Calculated properties

P solute at the (10-12)[1-210] STGB in hcp Ru, GB solute coverage = 1.46 atoms nm⁻² by r2SCAN (remark: this method missed its lab check) -> segregation energy from its most stable site in bulk Ru (negative if bound) (most stable site) -1.50 eV